amorphous InGaZnO_x (In/Ga/Zn molar ratio 4/1/1), In atom (neighbours O at 2.07, 2.17, 2.21 and 2.24 Å; nearest metal Zn at 2.91 Å; 2.64 Å from the defect) with the most spin in its sphere at an O vacancy (charge +1; the missing O was bonded to 3 In and 2 Zn; nearest metals In at 2.4 Å, Zn at 2.4 Å, In at 2.5 Å, Zn at 2.5 Å and In at 2.6 Å)
functional: LAK on r2SCAN geometries
remark: a learned potential made the glass; it may ionize in a larger cell; this form is never the stable one in HSE06
s-projected atomic spin population (PAW sphere): 0.129 electrons
p-projected spin density integrated over the atomic PAW sphere: 0.071 electrons
d-orbital spin population in the atom's PAW sphere: -0.002 electrons

amorphous oxide of Ga and Zn in the atomic ratio 1:2, Zn atom (neighbours O at 1.90, 1.97, 2.03 and 2.08 Å; nearest metal Zn at 2.99 Å; 3.94 Å from the defect) at interstitial H (charge 0; as H on metal; nearest metals Zn at 1.7 Å, Zn at 1.8 Å, Zn at 1.9 Å, Zn at 2.8 Å and Zn at 3.5 Å)
functional: r2SCAN
remark: a learned potential made the glass; the structure isn't a minimum in HSE06; this form is never the stable one in HSE06
s-projected atomic spin population (PAW sphere): -0.002 electrons
p-projected spin density integrated over the atomic PAW sphere: 0.003 electrons
d-orbital spin population in the atom's PAW sphere: 0.009 electrons

amorphous In-Ga-Zn oxide (In:Ga:Zn = 2:1:3), O atom (neighbours Zn at 1.93 Å (which has 4 O), Ga at 1.96 Å (6 O), In at 2.16 Å (4 O), Ga at 2.24 Å (5 O); 4.01 Å from the defect) at an O vacancy holding one H (charge 0; as H on metal; the missing O was bonded to 2 In, 1 Ga and 1 Zn; nearest metals Zn at 2.1 Å, In at 2.2 Å, In at 2.2 Å, Ga at 2.2 Å and Zn at 3.4 Å)
functional: r2SCAN
remark: a learned potential made the glass; this form is never the stable one in HSE06
s-projected atomic spin population (PAW sphere): 0.003 electrons
p-projected spin density integrated over the atomic PAW sphere: 0.084 electrons

amorphous Ga₂O₃, O atom (neighbours Ga at 1.82 Å (which has 4 O), Ga at 1.85 Å (3 O), Ga at 2.18 Å (5 O); 2.17 Å from the defect) at an O vacancy holding one H (charge 0; as H on metal; the missing O was bonded to 3 Ga; nearest metals Ga at 2.2 Å, Ga at 2.4 Å, Ga at 2.6 Å, Ga at 3.1 Å and Ga at 3.3 Å)
functional: LAK on r2SCAN geometries
remark: a learned potential made the glass; this form is never the stable one in HSE06
s-projected atomic spin population (PAW sphere): 0.005 electrons
p-projected spin density integrated over the atomic PAW sphere: 0.055 electrons

amorphous InGaZnO4 (cooled at 270 K/ps), In atom (neighbours O at 2.09, 2.12, 2.21, 2.26 and 2.27 Å; nearest metal Ga at 2.93 Å; 2.42 Å from the defect) at an O vacancy holding one H (charge 0; as H on metal; the missing O was bonded to 1 In, 1 Ga and 2 Zn; nearest metals Ga at 1.8 Å, Zn at 2.1 Å, In at 2.4 Å, Zn at 2.6 Å and Ga at 2.6 Å)
functional: r2SCAN
remark: a learned potential made the glass; this form is never the stable one in HSE06
s-projected atomic spin population (PAW sphere): 0.053 electrons
p-projected spin density integrated over the atomic PAW sphere: 0.064 electrons
d-orbital spin population in the atom's PAW sphere: 0.015 electrons

amorphous InGaZnO_x (In/Ga/Zn molar ratio 1/3/6), O atom (neighbours Ga at 1.85 Å (which has 4 O), Ga at 1.86 Å (3 O), Zn at 2.07 Å (5 O); 3.06 Å from the defect) at an O vacancy (charge +1; the missing O was bonded to 2 Ga and 1 Zn; nearest metals Ga at 1.1 Å, Ga at 2.1 Å, Zn at 2.4 Å, Zn at 3.1 Å and Zn at 3.6 Å)
functional: r2SCAN
remark: a learned potential made the glass; this form is never the stable one in HSE06
s-projected atomic spin population (PAW sphere): 0.004 electrons
p-projected spin density integrated over the atomic PAW sphere: 0.081 electrons

amorphous oxide of In and Zn in the atomic ratio 1:2, In atom (neighbours O at 2.11, 2.14, 2.14, 2.17 and 2.27 Å; H at 2.18 Å; nearest metal Zn at 3.03 Å; 2.18 Å from the defect) at interstitial H (charge 0; as H on metal; nearest metals Zn at 1.7 Å, In at 2.2 Å, Zn at 2.3 Å, Zn at 2.7 Å and In at 3.2 Å)
functional: r2SCAN
remark: a learned potential made the glass; the structure isn't a minimum in HSE06; this form is never the stable one in HSE06
s-projected atomic spin population (PAW sphere): -0.006 electrons
p-projected spin density integrated over the atomic PAW sphere: -0.005 electrons
d-orbital spin population in the atom's PAW sphere: 0.006 electrons

amorphous Ga-Zn oxide (Ga:Zn = 1:5), Zn atom (neighbours O at 1.91, 1.94, 1.97 and 2.02 Å; nearest metal Zn at 2.97 Å; 3.43 Å from the defect) at an O vacancy (charge +1; the missing O was bonded to 2 Ga and 1 Zn; nearest metals Ga at 1.6 Å, Zn at 1.8 Å, Ga at 2.1 Å, Zn at 3.4 Å and Zn at 3.4 Å)
functional: HSE06 on r2SCAN geometries
remark: a learned potential made the glass; this form is never the stable one in HSE06
s-projected atomic spin population (PAW sphere): -0.002 electrons
p-projected spin density integrated over the atomic PAW sphere: -0.002 electrons
d-orbital spin population in the atom's PAW sphere: 0.001 electrons

amorphous oxide of In and Zn in the atomic ratio 1:3, O atom (neighbours Zn at 2.03 Å (which has 4 O), In at 2.11 Å (5 O), Zn at 2.12 Å (4 O), Zn at 2.18 Å (5 O); 2.48 Å from the defect) at interstitial H (charge 0; as H on metal; nearest metals Zn at 1.9 Å, Zn at 2.2 Å, Zn at 2.7 Å, Zn at 2.7 Å and Zn at 2.9 Å)
functional: HSE06 on r2SCAN geometries
remark: a learned potential made the glass; this form is never the stable one in HSE06
s-projected atomic spin population (PAW sphere): 0.003 electrons
p-projected spin density integrated over the atomic PAW sphere: 0.059 electrons

amorphous oxide of Ga and Zn in the atomic ratio 1:1, O atom (neighbours Ga at 1.84 Å (which has 3 O), Ga at 1.86 Å (4 O), Zn at 2.14 Å (4 O); 1.97 Å from the defect) at an O vacancy (charge +1; the missing O was bonded to 2 Ga and 1 Zn; nearest metals Ga at 1.5 Å, Ga at 2.0 Å, Zn at 2.1 Å, Ga at 3.3 Å and Ga at 3.4 Å)
functional: LAK on r2SCAN geometries
remark: a learned potential made the glass; this form is never the stable one in HSE06
s-projected atomic spin population (PAW sphere): 0.004 electrons
p-projected spin density integrated over the atomic PAW sphere: 0.057 electrons

amorphous oxide of In and Ga in the atomic ratio 1:5, Ga atom (neighbours O at 1.78, 1.84 and 1.87 Å; nearest metal In at 2.67 Å; 2.27 Å from the defect) at an O vacancy holding one H (charge 0; as H on metal; the missing O was bonded to 1 In and 2 Ga; nearest metals In at 1.9 Å, Ga at 2.0 Å, Ga at 2.3 Å, Ga at 3.2 Å and Ga at 3.6 Å)
functional: LAK on r2SCAN geometries
remark: a learned potential made the glass; this form is never the stable one in HSE06
s-projected atomic spin population (PAW sphere): 0.064 electrons
p-projected spin density integrated over the atomic PAW sphere: 0.096 electrons
d-orbital spin population in the atom's PAW sphere: 0.012 electrons

amorphous InGaZnO_x (In/Ga/Zn molar ratio 1/1/2), O atom (neighbours Zn at 1.99 Å (which has 4 O), In at 2.07 Å (4 O), In at 2.17 Å (6 O); 2.83 Å from the defect) at an O vacancy (charge +1; the missing O was bonded to 2 In and 1 Ga; nearest metals In at 2.1 Å, Ga at 2.5 Å, In at 2.6 Å, Zn at 3.1 Å and In at 4.0 Å)
functional: LAK on r2SCAN geometries
remark: a learned potential made the glass; this form is never the stable one in HSE06
s-projected atomic spin population (PAW sphere): 0.006 electrons
p-projected spin density integrated over the atomic PAW sphere: 0.061 electrons

amorphous InGaZnO_x (In/Ga/Zn molar ratio 1/1/4), In atom (neighbours O at 2.06, 2.06, 2.07, 2.08 and 2.58 Å; nearest metal Zn at 3.00 Å; 3.68 Å from the defect) at an O vacancy holding two H (charge +1; as two H on metals; the missing O was bonded to 1 In and 3 Zn; nearest metals Zn at 1.8 Å, Zn at 1.9 Å, Zn at 2.1 Å, In at 2.6 Å and Ga at 3.2 Å)
functional: r2SCAN
remark: a learned potential made the glass; this form is never the stable one in HSE06
s-projected atomic spin population (PAW sphere): -0.001 electrons
p-projected spin density integrated over the atomic PAW sphere: 0.000 electrons
d-orbital spin population in the atom's PAW sphere: 0.001 electrons

amorphous oxide of In and Ga in the atomic ratio 3:1, In atom (neighbours O at 2.03, 2.03, 2.10 and 2.13 Å; nearest metal Ga at 3.12 Å; 5.31 Å from the defect) at an O vacancy (charge +1; the missing O was bonded to 2 In and 1 Ga; nearest metals Ga at 2.0 Å, In at 2.3 Å, In at 2.4 Å, Ga at 2.9 Å and In at 3.5 Å)
functional: HSE06 on r2SCAN geometries
remark: a learned potential made the glass; it may ionize in a larger cell; this form is never the stable one in HSE06
s-projected atomic spin population (PAW sphere): 0.007 electrons
p-projected spin density integrated over the atomic PAW sphere: 0.001 electrons
d-orbital spin population in the atom's PAW sphere: 0.001 electrons

amorphous InGaZnO_x (In/Ga/Zn molar ratio 1/2/1), Zn atom (neighbours O at 1.86, 1.87 and 1.94 Å; nearest metal Zn at 2.78 Å; 2.64 Å from the defect) at interstitial H (charge 0; as H on metal; nearest metals Zn at 1.7 Å, Zn at 2.6 Å, Ga at 2.9 Å, Ga at 3.2 Å and Zn at 3.3 Å)
functional: r2SCAN
remark: a learned potential made the glass; the structure isn't a minimum in HSE06; this form is never the stable one in HSE06
s-projected atomic spin population (PAW sphere): -0.004 electrons
p-projected spin density integrated over the atomic PAW sphere: -0.004 electrons
d-orbital spin population in the atom's PAW sphere: 0.003 electrons

amorphous InGaZnO_x (In/Ga/Zn molar ratio 2/1/1), O atom (neighbours Zn at 1.97 Å (which has 4 O), In at 2.26 Å (5 O), In at 2.26 Å (4 O), In at 2.27 Å (6 O); 3.41 Å from the defect) at an O vacancy (charge +1; the missing O was bonded to 2 In and 1 Ga; nearest metals In at 1.9 Å, Ga at 2.2 Å, In at 2.2 Å, Zn at 3.8 Å and In at 3.9 Å)
functional: LAK on r2SCAN geometries
remark: a learned potential made the glass; this form is never the stable one in HSE06
s-projected atomic spin population (PAW sphere): 0.003 electrons
p-projected spin density integrated over the atomic PAW sphere: 0.053 electrons

amorphous In-Ga-Zn oxide (In:Ga:Zn = 2:1:2), O atom (neighbours Zn at 1.94 Å (which has 4 O), Ga at 2.00 Å (5 O), In at 2.24 Å (5 O), In at 2.26 Å (5 O); 2.63 Å from the defect) at interstitial H (charge 0; as H on metal; nearest metals Zn at 1.7 Å, Zn at 1.8 Å, In at 2.9 Å, In at 3.3 Å and In at 3.5 Å)
functional: r2SCAN
remark: a learned potential made the glass; the structure isn't a minimum in HSE06; this form is never the stable one in HSE06
s-projected atomic spin population (PAW sphere): 0.003 electrons
p-projected spin density integrated over the atomic PAW sphere: 0.082 electrons

amorphous oxide of In and Ga in the atomic ratio 1:1, In atom (neighbours O at 2.14, 2.15, 2.16, 2.18, 2.18 and 2.23 Å; nearest metal Ga at 3.04 Å; 4.71 Å from the defect) at an O vacancy (charge +1; the missing O was bonded to 2 In and 1 Ga; nearest metals Ga at 1.7 Å, In at 1.9 Å, In at 2.7 Å, Ga at 3.1 Å and Ga at 3.3 Å)
functional: LAK on r2SCAN geometries
remark: a learned potential made the glass; this form is never the stable one in HSE06
s-projected atomic spin population (PAW sphere): 0.002 electrons
p-projected spin density integrated over the atomic PAW sphere: 0.002 electrons
d-orbital spin population in the atom's PAW sphere: 0.001 electrons

amorphous oxide of In and Zn in the atomic ratio 1:1, O atom (neighbours In at 2.07 Å (which has 4 O), Zn at 2.10 Å (5 O), In at 2.12 Å (5 O), In at 2.16 Å (5 O); 2.83 Å from the defect) with the most spin in its sphere at an O vacancy (charge +1; the missing O was bonded to 3 In; nearest metals In at 2.2 Å, In at 2.2 Å, In at 2.4 Å, Zn at 3.2 Å and Zn at 3.4 Å)
functional: HSE06 on r2SCAN geometries
remark: a learned potential made the glass; it may ionize in a larger cell; this form is never the stable one in HSE06
s-projected atomic spin population (PAW sphere): 0.011 electrons
p-projected spin density integrated over the atomic PAW sphere: 0.080 electrons

amorphous InGaZnO_x (In/Ga/Zn molar ratio 1/4/1), O atom (neighbours Ga at 1.87 Å (which has 4 O), Zn at 2.18 Å (4 O), Ga at 2.23 Å (4 O), In at 2.25 Å (6 O); 2.93 Å from the defect) at an O vacancy (charge +1; the missing O was bonded to 1 Ga and 2 Zn; nearest metals Zn at 1.6 Å, Ga at 2.0 Å, Zn at 2.2 Å, Ga at 3.2 Å and In at 3.6 Å)
functional: HSE06 on r2SCAN geometries
remark: a learned potential made the glass; this form is never the stable one in HSE06
s-projected atomic spin population (PAW sphere): 0.004 electrons
p-projected spin density integrated over the atomic PAW sphere: 0.053 electrons

amorphous oxide of Ga and Zn in the atomic ratio 5:1, O atom (neighbours Ga at 1.77 Å (which has 4 O), Ga at 1.85 Å (4 O); 2.72 Å from the defect) at an O vacancy holding one H (charge 0; as H on metal; the missing O was bonded to 3 Ga; nearest metals Ga at 1.7 Å, Ga at 2.2 Å, Ga at 2.3 Å, Zn at 3.2 Å and Ga at 3.5 Å)
functional: r2SCAN
remark: a learned potential made the glass; this form is never the stable one in HSE06
s-projected atomic spin population (PAW sphere): 0.003 electrons
p-projected spin density integrated over the atomic PAW sphere: 0.040 electrons

amorphous InGaZnO_x (In/Ga/Zn molar ratio 3/2/1), In atom (neighbours O at 2.04, 2.05, 2.12 and 2.34 Å; nearest metal Ga at 3.15 Å; 2.19 Å from the defect) at an O vacancy (charge +1; the missing O was bonded to 2 In and 2 Ga; nearest metals Ga at 1.8 Å, Ga at 1.9 Å, In at 2.2 Å, In at 2.4 Å and Ga at 3.5 Å)
functional: LAK on r2SCAN geometries
remark: a learned potential made the glass; this form is never the stable one in HSE06
s-projected atomic spin population (PAW sphere): -0.002 electrons
p-projected spin density integrated over the atomic PAW sphere: -0.001 electrons
d-orbital spin population in the atom's PAW sphere: 0.002 electrons

amorphous In-Ga-Zn oxide (In:Ga:Zn = 4:2:3), O atom (neighbours In at 2.16 Å (which has 5 O), In at 2.17 Å (4 O), In at 2.25 Å (6 O), In at 2.33 Å (6 O); 2.86 Å from the defect) at an O vacancy (charge +1; the missing O was bonded to 3 In and 1 Zn; nearest metals Zn at 2.0 Å, In at 2.1 Å, In at 2.5 Å, In at 3.0 Å and Zn at 3.6 Å)
functional: LAK on r2SCAN geometries
remark: a learned potential made the glass; it may ionize in a larger cell; this form is never the stable one in HSE06
s-projected atomic spin population (PAW sphere): 0.010 electrons
p-projected spin density integrated over the atomic PAW sphere: 0.061 electrons

amorphous InGaZnO_x (In/Ga/Zn molar ratio 2/3/1), O atom (neighbours Ga at 1.83 Å (which has 3 O), Ga at 1.88 Å (5 O), In at 2.13 Å (5 O); 3.09 Å from the defect) at an O vacancy (charge +1; the missing O was bonded to 2 Ga and 1 Zn; nearest metals Ga at 1.8 Å, Zn at 2.0 Å, In at 2.5 Å, Ga at 3.0 Å and Zn at 3.2 Å)
functional: r2SCAN
remark: a learned potential made the glass; it may ionize in a larger cell; this form is never the stable one in HSE06
s-projected atomic spin population (PAW sphere): 0.007 electrons
p-projected spin density integrated over the atomic PAW sphere: 0.031 electrons

amorphous In₂O₃, In atom (neighbours O at 2.16, 2.16, 2.17 and 2.17 Å; nearest metal In at 3.14 Å; 1.96 Å from the defect) with the most spin in its sphere at an O vacancy (charge +1; the missing O was bonded to 3 In; nearest metals In at 2.0 Å, In at 2.1 Å, In at 2.5 Å, In at 3.4 Å and In at 3.7 Å)
functional: LAK on r2SCAN geometries
remark: a learned potential made the glass; this form is never the stable one in HSE06
s-projected atomic spin population (PAW sphere): 0.067 electrons
p-projected spin density integrated over the atomic PAW sphere: 0.068 electrons
d-orbital spin population in the atom's PAW sphere: 0.004 electrons

amorphous InGaZnO_x (In/Ga/Zn molar ratio 2/2/1), H atom (neighbours Zn at 2.03 Å (which has 4 O), Zn at 2.06 Å (4 O); nearest O at 2.22 and 2.51 Å) with the most spin in its sphere at interstitial H (charge 0; as H on metal; nearest metals Zn at 2.0 Å, Zn at 2.1 Å, Ga at 2.8 Å, Zn at 2.9 Å and Ga at 3.0 Å)
functional: r2SCAN
remark: a learned potential made the glass; this form is never the stable one in HSE06
s-projected atomic spin population (PAW sphere): 0.305 electrons

amorphous oxide of In and Ga in the atomic ratio 1:2, O atom (neighbours Ga at 1.84 Å (which has 5 O), Ga at 1.87 Å (5 O), In at 2.19 Å (6 O); H at 2.29 Å; 2.29 Å from the defect) at interstitial H (charge 0; as H on metal; nearest metals Ga at 2.0 Å, Ga at 2.7 Å, Ga at 2.8 Å, Ga at 3.0 Å and Ga at 3.1 Å)
functional: LAK on r2SCAN geometries
remark: a learned potential made the glass; this form is never the stable one in HSE06
s-projected atomic spin population (PAW sphere): 0.003 electrons
p-projected spin density integrated over the atomic PAW sphere: 0.046 electrons

amorphous oxide of In and Ga in the atomic ratio 2:1, In atom (neighbours O at 2.08, 2.12, 2.17, 2.21 and 2.42 Å; nearest metal In at 3.18 Å; 2.01 Å from the defect) at an O vacancy (charge +1; the missing O was bonded to 2 In and 1 Ga; nearest metals Ga at 1.9 Å, In at 2.0 Å, In at 2.7 Å, In at 3.3 Å and In at 3.5 Å)
functional: HSE06 on r2SCAN geometries
remark: a learned potential made the glass; it may ionize in a larger cell; this form is never the stable one in HSE06
s-projected atomic spin population (PAW sphere): 0.039 electrons
p-projected spin density integrated over the atomic PAW sphere: 0.034 electrons
d-orbital spin population in the atom's PAW sphere: 0.010 electrons

amorphous In-Ga-Zn oxide (In:Ga:Zn = 3:1:2), H atom (neighbours Zn at 1.75 Å (which has 4 O), Zn at 1.90 Å (4 O); nearest O at 2.20 and 2.38 Å) with the most spin in its sphere at interstitial H (charge 0; as H on metal; nearest metals Zn at 1.7 Å, Zn at 1.9 Å, In at 2.7 Å, Ga at 3.1 Å and In at 3.3 Å)
functional: HSE06 on r2SCAN geometries
remark: a learned potential made the glass; the structure isn't a minimum in HSE06; this form is never the stable one in HSE06
s-projected atomic spin population (PAW sphere): 0.236 electrons

amorphous InGaZnO_x (In/Ga/Zn molar ratio 5/1/3), H atom (neighbours Zn at 1.74 Å (which has 5 O); nearest O at 2.42 and 2.48 Å) with the most spin in its sphere at interstitial H (charge 0; as H on metal; nearest metals Zn at 1.7 Å, In at 2.7 Å, In at 2.9 Å, Zn at 2.9 Å and In at 3.5 Å)
functional: HSE06 on r2SCAN geometries
remark: a learned potential made the glass; the structure isn't a minimum in HSE06; this form is never the stable one in HSE06
s-projected atomic spin population (PAW sphere): 0.286 electrons

amorphous oxide of In and Zn in the atomic ratio 5:1, H atom (neighbours Zn at 1.85 Å (which has 4 O); nearest O at 2.18 and 2.38 Å) with the most spin in its sphere at interstitial H (charge 0; as H on metal; nearest metals Zn at 1.9 Å, Zn at 2.8 Å, Zn at 3.0 Å, In at 3.0 Å and In at 3.1 Å)
functional: LAK on r2SCAN geometries
remark: a learned potential made the glass; this form is never the stable one in HSE06
s-projected atomic spin population (PAW sphere): 0.292 electrons

amorphous oxide of Ga and Zn in the atomic ratio 2:1, Ga atom (neighbours O at 1.84, 1.85 and 1.97 Å; nearest metal Zn at 2.80 Å; 2.26 Å from the defect) with the most spin in its sphere at an O vacancy (charge +1; the missing O was bonded to 2 Ga and 2 Zn; nearest metals Ga at 2.2 Å, Ga at 2.3 Å, Zn at 2.4 Å, Zn at 2.6 Å and Ga at 3.5 Å)
functional: HSE06 on r2SCAN geometries
remark: a learned potential made the glass; this form is never the stable one in HSE06
s-projected atomic spin population (PAW sphere): 0.116 electrons
p-projected spin density integrated over the atomic PAW sphere: 0.110 electrons
d-orbital spin population in the atom's PAW sphere: 0.012 electrons